| Crystal | Symmetry | Method | Calculated minimum direct band gap [eV] |
|---|---|---|---|
| Ba2CoRuO6 | C2/m | r2SCAN | 0.65 |